First-principles data

hexagonal gallium(III) nitride, vacancy on the Ga sublattice (VGa), charge -1, spin 1, about Cs symmetry, nucleus: Ga with 4 N at 1.92 to 1.95 Å, 1.93 Å from the atom with the most spin, mean of 2 alike by HSE06 hybrid DFT (remark: the isotropic part lacks core polarization) => ⁶⁹Ga principal hyperfine coupling constant (smallest in magnitude) -45.5 MHz, ⁶⁹Ga principal hyperfine coupling constant (second largest in magnitude) -49.7 MHz, largest-magnitude principal value of the ⁶⁹Ga hyperfine tensor -51.2 MHz